compound	case	functional	remark	oxygen 1s ionisation energy referred to the adsorbate-free surface's vacuum level after calibration against a single measured line [eV]	ΔBE(O 1s) vs. the substrate peak [eV]	initial-state contribution to the O 1s core-level shift relative to the substrate peak [eV]	ΔBE_final(O 1s) vs. substrate peak [eV]
dehydrated a-SiO<sub>2</sub> (strained, exposed Si sites, 1.4 free OH nm⁻²)	surface O atom (bonded to Si, and to Si of the adsorbate; 0.9 Å below the adsorbate-free surface's top heavy atom) beside reacted SiHMe3 (split into C3H9Si (on O) and H (on Si)), areal coverage of 0.69 per square nanometer	r²SCAN ΔSCF on r²SCAN+rVV10 geometries	its lab check passed, but had no case like this; one small patch, and a learned potential made the glass; the surface is metastable, as it has a lower form; other products may be lower	537.44	-0.73	-0.60	-0.13